Computed values

HSE06 + spin-orbit coupling predicts that conduction electrons in Ag2 Al1 Ga1 Se4 (I-4) has a Seebeck coefficient S at T = 900 K and doping concentration 1e+18 cm⁻³ of -397 μV/K, a Seebeck coefficient S at T = 900 K and doping concentration 1e+19 cm⁻³ of -209 μV/K and a Seebeck coefficient S at T = 900 K and doping concentration 1e+20 cm⁻³ of -73 μV/K.